Calculated properties

DD-PBE0 on HSE06 geometries run on 2H-AlN, complex formed by a lithium atom occupying an aluminum lattice site and a hafnium atom occupying an aluminum lattice site, charge +1, spin 1, about Cs symmetry, nucleus: N with 3 Al at 1.89 to 1.91 Å and 1 Li at 2.14 Å, with the most spin, mean of 2 alike finished: ¹⁴N Fermi contact hyperfine constant = 9.57 MHz, ¹⁴N anisotropic hyperfine constant b (A∥ = a + 2b) = 17.8 MHz, ¹⁴N nuclear quadrupole coupling constant = 5.69 MHz, atomic spin population (Voronoi partitioning) = 0.759 electrons
DD-PBE0 on HSE06 geometries run on hexagonal BN, complex formed by antisite boron on the nitrogen sublattice and an aluminum atom occupying a boron lattice site, at the measured lattice, charge -1, spin 1/2, about Cs symmetry, nucleus: N with 3 B at 1.42 to 1.53 Å, 2.62 Å from the atom with the most spin, mean of 2 alike finished: ¹⁴N Fermi contact hyperfine constant = 6.60 MHz, ¹⁴N anisotropic hyperfine constant b (A∥ = a + 2b) = 1.36 MHz, ¹⁴N nuclear quadrupole coupling constant = -0.81 MHz, atomic spin population (Voronoi partitioning) = 0.024 electrons
HSE06 run on wurtzite GaN (P63mc), complex formed by a lithium atom occupying a gallium lattice site and an aluminum atom occupying a gallium lattice site, charge 0, spin 1, about C1 symmetry, nucleus: N with 3 Ga at 1.95 Å and 1 Li at 2.32 Å, with the most spin, mean of 2 alike finished: ¹⁴N Fermi contact hyperfine constant = 13.4 MHz, ¹⁴N anisotropic hyperfine constant b (A∥ = a + 2b) = 17.7 MHz, ¹⁴N nuclear quadrupole coupling constant = 4.31 MHz, asymmetry parameter of the electric-field-gradient (EFG) tensor = 0.03, atomic spin population (Voronoi partitioning) = 0.764 electrons, PAW-sphere s spin population of the atom = 0.019 electrons